Calculations on the ligand transfer F* + AlCl(CH3)2 → Cl* + AlF(CH3)2, which hands Cl to a top Hf atom (originally bonded to 6 F) on amorphous HfOF2 (1.39 nm² surface cell) with r2SCAN+rVV10 (remark: one site of one small amorphous model) yield a length of the new Cl-Hf bond in the product of 2.30 Å.